According to r2SCAN, KTl3(CO3)4 (R32, No. 155) has a plasma frequency of 1.77 eV, a rms Fermi velocity of 2.76 ×10⁵ m/s, a resistivity times mean free path of 44.9 ×10⁻¹⁶ Ω m², a lowest plasma frequency of 1.59 eV, a highest plasma frequency of 2.09 eV and a resistivity times mean free path along best axis of 31.6 ×10⁻¹⁶ Ω m².

According to r2SCAN, Pd3AgAu3 (P63/m, No. 176) has a plasma frequency of 4.66 eV, a rms Fermi velocity of 6.35 ×10⁵ m/s, a resistivity times mean free path of 15.1 ×10⁻¹⁶ Ω m², a lowest plasma frequency of 4.55 eV, a highest plasma frequency of 4.88 eV and a resistivity times mean free path along best axis of 13.9 ×10⁻¹⁶ Ω m².

According to r2SCAN, Eckstrom–Adcock carbide (Fe7C3) (P63mc, No. 186) has a plasma frequency of 2.47 eV, a rms Fermi velocity of 2.06 ×10⁵ m/s, a resistivity times mean free path of 20.3 ×10⁻¹⁶ Ω m², a lowest plasma frequency of 2.44 eV, a highest plasma frequency of 2.53 eV and a resistivity times mean free path along best axis of 20.0 ×10⁻¹⁶ Ω m².

At the r2SCAN level, LaScMg4 (F-43m) shows a plasma frequency of 3.14 eV, a rms Fermi velocity of 3.06 ×10⁵ m/s and a resistivity times mean free path of 16.4 ×10⁻¹⁶ Ω m².

At the r2SCAN level, Zn6GaAl5 (Cmmm, No. 65) shows a plasma frequency of 10.36 eV, a rms Fermi velocity of 14.5 ×10⁵ m/s, a resistivity times mean free path of 7.07 ×10⁻¹⁶ Ω m², a lowest plasma frequency of 9.86 eV, a highest plasma frequency of 10.96 eV and a resistivity times mean free path along best axis of 6.30 ×10⁻¹⁶ Ω m².

According to r2SCAN, NbPd2 (Immm, No. 71) has a plasma frequency of 5.99 eV, a rms Fermi velocity of 6.08 ×10⁵ m/s, a resistivity times mean free path of 8.52 ×10⁻¹⁶ Ω m², a lowest plasma frequency of 4.47 eV, a highest plasma frequency of 7.07 eV and a resistivity times mean free path along best axis of 6.11 ×10⁻¹⁶ Ω m².

According to r2SCAN, RhPt6Cu5 (Immm, No. 71) has a plasma frequency of 3.48 eV, a rms Fermi velocity of 2.60 ×10⁵ m/s, a resistivity times mean free path of 12.7 ×10⁻¹⁶ Ω m², a lowest plasma frequency of 3.36 eV, a highest plasma frequency of 3.69 eV and a resistivity times mean free path along best axis of 11.4 ×10⁻¹⁶ Ω m².

At the r2SCAN level, YbMn4Al8 (I4/mmm, No. 139) shows a plasma frequency of 2.74 eV, a rms Fermi velocity of 2.80 ×10⁵ m/s, a resistivity times mean free path of 20.4 ×10⁻¹⁶ Ω m², a lowest plasma frequency of 2.44 eV, a highest plasma frequency of 3.27 eV and a resistivity times mean free path along best axis of 13.7 ×10⁻¹⁶ Ω m².

According to r2SCAN, cubic Laves phase YbFe2 (Fd-3m, No. 227) has a plasma frequency of 1.93 eV, a rms Fermi velocity of 1.56 ×10⁵ m/s and a resistivity times mean free path of 22.0 ×10⁻¹⁶ Ω m².

At the r2SCAN level, Sc8Ag2Sn (C2/m) shows a plasma frequency of 1.43 eV, a rms Fermi velocity of 1.74 ×10⁵ m/s, a resistivity times mean free path of 44.7 ×10⁻¹⁶ Ω m², a lowest plasma frequency of 1.06 eV, a highest plasma frequency of 1.80 eV and a resistivity times mean free path along best axis of 31.4 ×10⁻¹⁶ Ω m².

According to r2SCAN, LaCuGa2Si (Imm2, No. 44) has a plasma frequency of 3.67 eV, a rms Fermi velocity of 6.16 ×10⁵ m/s, a resistivity times mean free path of 24.2 ×10⁻¹⁶ Ω m², a lowest plasma frequency of 2.81 eV, a highest plasma frequency of 4.42 eV and a resistivity times mean free path along best axis of 17.2 ×10⁻¹⁶ Ω m².

According to r2SCAN, Mn2WGe (I4/mmm, No. 139) has a plasma frequency of 3.26 eV, a rms Fermi velocity of 3.61 ×10⁵ m/s, a resistivity times mean free path of 17.3 ×10⁻¹⁶ Ω m², a lowest plasma frequency of 3.15 eV, a highest plasma frequency of 3.48 eV and a resistivity times mean free path along best axis of 15.1 ×10⁻¹⁶ Ω m².

According to r2SCAN, Hf3Ge2P (Immm, No. 71) has a plasma frequency of 4.26 eV, a rms Fermi velocity of 6.34 ×10⁵ m/s, a resistivity times mean free path of 18.1 ×10⁻¹⁶ Ω m², a lowest plasma frequency of 3.88 eV, a highest plasma frequency of 4.69 eV and a resistivity times mean free path along best axis of 16.3 ×10⁻¹⁶ Ω m².

According to r2SCAN, ZrTi2NiPd3As4 (Pm, No. 6) has a plasma frequency of 0.87 eV, a rms Fermi velocity of 1.62 ×10⁵ m/s, a resistivity times mean free path of 114 ×10⁻¹⁶ Ω m², a lowest plasma frequency of 0.59 eV, a highest plasma frequency of 1.09 eV and a resistivity times mean free path along best axis of 69.3 ×10⁻¹⁶ Ω m².

At the r2SCAN level, HoCu4Ag (F-43m, No. 216) shows a plasma frequency of 3.64 eV, a rms Fermi velocity of 3.60 ×10⁵ m/s and a resistivity times mean free path of 15.8 ×10⁻¹⁶ Ω m².

At the r2SCAN level, Sr2Cu2Zn15 (R-3m, No. 166) shows a plasma frequency of 4.74 eV, a rms Fermi velocity of 6.48 ×10⁵ m/s, a resistivity times mean free path of 15.5 ×10⁻¹⁶ Ω m², a lowest plasma frequency of 4.31 eV, a highest plasma frequency of 5.49 eV and a resistivity times mean free path along best axis of 11.9 ×10⁻¹⁶ Ω m².

At the r2SCAN level, HfZrNb14 (Cmmm, No. 65) shows a plasma frequency of 6.18 eV, a rms Fermi velocity of 4.40 ×10⁵ m/s, a resistivity times mean free path of 6.25 ×10⁻¹⁶ Ω m², a lowest plasma frequency of 5.47 eV, a highest plasma frequency of 7.14 eV and a resistivity times mean free path along best axis of 4.62 ×10⁻¹⁶ Ω m².

At the r2SCAN level, Pd2RhSe2 (Ibam, No. 72) shows a plasma frequency of 3.32 eV, a rms Fermi velocity of 4.40 ×10⁵ m/s, a resistivity times mean free path of 20.9 ×10⁻¹⁶ Ω m², a lowest plasma frequency of 3.22 eV, a highest plasma frequency of 3.42 eV and a resistivity times mean free path along best axis of 19.1 ×10⁻¹⁶ Ω m².

According to r²SCAN+rVV10, HfNTe (Pmmn, No. 59) has a plasma frequency of 4.66 eV, a rms Fermi velocity of 8.40 ×10⁵ m/s, a resistivity times mean free path of 21.4 ×10⁻¹⁶ Ω m², a lowest plasma frequency of 0.32 eV, a highest plasma frequency of 7.06 eV and a resistivity times mean free path along best axis of 11.2 ×10⁻¹⁶ Ω m².

According to r2SCAN, Ir2SnSi (Pmmn) has a plasma frequency of 5.37 eV, a rms Fermi velocity of 8.61 ×10⁵ m/s, a resistivity times mean free path of 15.6 ×10⁻¹⁶ Ω m², a lowest plasma frequency of 4.13 eV, a highest plasma frequency of 6.10 eV and a resistivity times mean free path along best axis of 12.5 ×10⁻¹⁶ Ω m².

According to r2SCAN, MoPd4Au (Pmmm, No. 47) has a plasma frequency of 4.92 eV, a rms Fermi velocity of 4.97 ×10⁵ m/s, a resistivity times mean free path of 10.9 ×10⁻¹⁶ Ω m², a lowest plasma frequency of 3.80 eV, a highest plasma frequency of 6.18 eV and a resistivity times mean free path along best axis of 7.28 ×10⁻¹⁶ Ω m².

At the r2SCAN level, MgAuZn4 (Cmcm, No. 63) shows a plasma frequency of 6.97 eV, a rms Fermi velocity of 10.0 ×10⁵ m/s, a resistivity times mean free path of 10.8 ×10⁻¹⁶ Ω m², a lowest plasma frequency of 6.50 eV, a highest plasma frequency of 7.72 eV and a resistivity times mean free path along best axis of 8.86 ×10⁻¹⁶ Ω m².

At the r2SCAN level, CrRh2Ir (Amm2, No. 38) shows a plasma frequency of 4.12 eV, a rms Fermi velocity of 3.07 ×10⁵ m/s, a resistivity times mean free path of 9.47 ×10⁻¹⁶ Ω m², a lowest plasma frequency of 3.17 eV, a highest plasma frequency of 4.53 eV and a resistivity times mean free path along best axis of 8.05 ×10⁻¹⁶ Ω m².

According to r2SCAN, Zr2Rh5Si3 (Cmc21, No. 36) has a plasma frequency of 1.68 eV, a rms Fermi velocity of 1.89 ×10⁵ m/s, a resistivity times mean free path of 35.6 ×10⁻¹⁶ Ω m², a lowest plasma frequency of 0.99 eV, a highest plasma frequency of 2.03 eV and a resistivity times mean free path along best axis of 26.8 ×10⁻¹⁶ Ω m².

According to r2SCAN, MnTi3S6 (R-3, No. 148) has a plasma frequency of 2.29 eV, a rms Fermi velocity of 2.86 ×10⁵ m/s, a resistivity times mean free path of 28.3 ×10⁻¹⁶ Ω m², a lowest plasma frequency of 1.22 eV, a highest plasma frequency of 2.68 eV and a resistivity times mean free path along best axis of 21.4 ×10⁻¹⁶ Ω m².

At the r²SCAN+rVV10 level, TiIrTe4 (P2/m, No. 10) shows a plasma frequency of 2.52 eV, a rms Fermi velocity of 3.65 ×10⁵ m/s, a resistivity times mean free path of 30.6 ×10⁻¹⁶ Ω m², a lowest plasma frequency of 1.22 eV, a highest plasma frequency of 3.71 eV and a resistivity times mean free path along best axis of 16.2 ×10⁻¹⁶ Ω m².

According to r2SCAN, Hf2ZnGa3 (Cmmm, No. 65) has a plasma frequency of 5.08 eV, a rms Fermi velocity of 6.96 ×10⁵ m/s, a resistivity times mean free path of 13.6 ×10⁻¹⁶ Ω m², a lowest plasma frequency of 4.34 eV, a highest plasma frequency of 5.86 eV and a resistivity times mean free path along best axis of 10.1 ×10⁻¹⁶ Ω m².

At the r2SCAN level, Ba6Ir2Au (P-31m, No. 162) shows a plasma frequency of 1.98 eV, a rms Fermi velocity of 3.41 ×10⁵ m/s, a resistivity times mean free path of 45.3 ×10⁻¹⁶ Ω m², a lowest plasma frequency of 1.75 eV, a highest plasma frequency of 2.38 eV and a resistivity times mean free path along best axis of 30.4 ×10⁻¹⁶ Ω m².

According to r2SCAN, MoRh2Pt (Ama2, No. 40) has a plasma frequency of 3.36 eV, a rms Fermi velocity of 2.71 ×10⁵ m/s, a resistivity times mean free path of 13.3 ×10⁻¹⁶ Ω m², a lowest plasma frequency of 2.79 eV, a highest plasma frequency of 3.62 eV and a resistivity times mean free path along best axis of 11.9 ×10⁻¹⁶ Ω m².

At the r2SCAN level, BaAg8Al4 (I4/mmm, No. 139) shows a plasma frequency of 4.81 eV, a rms Fermi velocity of 6.80 ×10⁵ m/s, a resistivity times mean free path of 15.6 ×10⁻¹⁶ Ω m², a lowest plasma frequency of 4.54 eV, a highest plasma frequency of 5.31 eV and a resistivity times mean free path along best axis of 12.8 ×10⁻¹⁶ Ω m².

At the r2SCAN level, Au2ZnGa8 (C2/m) shows a plasma frequency of 5.68 eV, a rms Fermi velocity of 8.76 ×10⁵ m/s, a resistivity times mean free path of 14.2 ×10⁻¹⁶ Ω m², a lowest plasma frequency of 5.06 eV, a highest plasma frequency of 6.26 eV and a resistivity times mean free path along best axis of 11.7 ×10⁻¹⁶ Ω m².

At the r2SCAN level, Hf8MnCo2 (C2/m) shows a plasma frequency of 2.54 eV, a rms Fermi velocity of 2.49 ×10⁵ m/s, a resistivity times mean free path of 21.0 ×10⁻¹⁶ Ω m², a lowest plasma frequency of 2.29 eV, a highest plasma frequency of 2.88 eV and a resistivity times mean free path along best axis of 18.4 ×10⁻¹⁶ Ω m².